Simulation summary

crystal, space group, case, method, remark, result, measured
Fe5RuPd4, Cmmm, -3% biaxial strain in the (100) plane, v2-sregTM, -, magnetic moment per atom 1.5 μB per atom, -
Tl2TeO2F4, I4/m, -, DD-r2SCANH, -, calculated energy gap 5.6 eV, -
cupric oxide, Cmce, +1% uniaxial strain along [100], MACE-MPA-0 (machine-learned potential), doubtful: it relaxed to a cell whose proportions differ from the given one's by over 8%, strain energy per atom 0.922 meV atom⁻¹; applied uniaxial stress (σ > 0 for tension) 2.615 GPa, -
Ag5SbO4S, P4/nmm, -, HSE06, -, calculated minimum vertical band gap 1.319 eV, -
Sr3HgSb2O9, P-3m1, -, PBEsol, -, V/N 14 Å3/atom, -
MgCu2SiSe4, Pmn21, -0.5% uniaxial strain along [010], r2SCAN, -, hole effective mass (harmonic mean over directions) 0.531 m_0; strain energy per atom 0.126 meV atom⁻¹; applied uniaxial stress (σ > 0 for tension) -0.329 GPa, -
ilmenite cadmium metastannate, R-3, +1% uniaxial strain along [11-20], DD-RSH-CAM, -, calculated energy gap 4.0 eV, "unstrained CdSnO3 (ilmenite, R-3): band gap 3.07 eV"
SrMg2P2O8, P-3, -, MACE-MPA-0 (machine-learned potential), -, V/N 15 Å3/atom, -